Calculated properties

compound; space group; system; experimental value; functional; enthalpy of formation [eV/atom]
manganese orthosilicate (Mn₂SiO₄); Fd-3m; -; Mn2SiO4 (Pnma): formation enthalpy = -1730.5 kJ/mol (298 K); r²SCAN; -2.36
B2CO; I-4m2; -; -; r²SCAN; -0.90
NiMnS2; P63mc; -; -; r²SCAN; -0.78
Rb₂LiLuF₆; Fm-3m; -; -; HSE06; -3.44
lead hexaboride (PbB₆); Pm-3m; -; -; r²SCAN; 0.09
TlCu₂Br₃; Cmcm; -; -; r2SCAN+rVV10; -0.53
strontium metasilicate (SrSiO₃); P2₁/c; -; SrSiO3 (C2/c): formation enthalpy = -371.2 kcal/mol (single crystal, 298 K); r²SCAN; -3.22
Ba₂LaFe₃O₉; P-3m1; -; -; r²SCAN; -2.42
CsCuMgF6; Imma; -; -; PBE; -2.47
Sr₈RuSi; P4/nmm; -; -; r²SCAN; -0.18
(SOCl2)2(Cl2); P-1; -; -; r2SCAN+rVV10; -0.59
SrYCuH₆; I4mm; -; -; r2SCANh; -0.51
sodium hydroxide (NaOH); R3m; -; NaOH (Cmcm): formation enthalpy = -425.8 kJ/mol (298 K); r2SCAN+rVV10; -1.42
Li₁₁Co₂N₇; C2; no spin; -; r²SCAN; -0.33
iron(II) perrhenate (FeRe₂O₈); C2/m; -; -; r2SCAN+U; -1.83
lutetium oxyiodide (LuOI); Pmmn; -; -; r2SCAN+rVV10; -2.89
B2 TiRh; Pm-3m; -; TiRh (phase not stated): formation enthalpy = -143 kJ/mol, or -0.741 eV/atom (calorimetry at 1400 K, high-temperature mixing calorimetry); PBE; -0.72
scheelite thorium germanate; -; -; -; PBEsol; -2.83
Zr5In3Al; P63/mcm; -; -; r²SCAN; -0.42
Rb₂AlH₃; P6₃mc; -; -; r²SCAN; -0.21
NdN; Fm-3m; -; formation enthalpy = -1.58 eV/atom (NaCl type); PBE; -1.32
CsAuSe; Cmcm; -; -; HSEsol; -0.82
CuTa₃S₆; P6₃/mcm; -; -; r2SCAN+rVV10; -1.13
KCuZrS₃; Cmcm; -; -; PBE; -1.29
Mn3Fe2Ga; I41md; -; -; r²SCAN; -0.05
Ac₄BiO₄Br; P4/mmm; -; -; r2SCANh; -3.10
Chevrel-phase CuMo₆S₈; -; -; -; r²SCAN; -0.74
Ba₂CuIrO₆; I4/mmm; -; -; r²SCAN; -1.79
K₃Nb₃Si₂O₁₃; P31c; -; -; r2SCAN+rVV10; -2.91
Hf2InC MAX phase; P63/mmc; -; -; r²SCAN; -0.82
CeMoIr₄Si₂; Immm; -; -; r²SCAN; -0.64
Mg(BrO3)2; P21/c; -; -; r²SCAN; -0.55